Crystal & System & Theory & Shortest bond from adsorbate O to surface Ir [Å] & C-H bond length within the adsorbate [Å] & C-C bond length within the adsorbate [Å] & C-O bond length within the adsorbate [Å] \\
\hline
PF$_3$-precovered Ir(111) (2.9 PF$_3$ per nm²) with adsorbed CH$_3$CH$_2$O & 1.03 nm² cell & rev-vdW-DF2 & 2.15 & 1.10 & 1.51 & 1.46 \\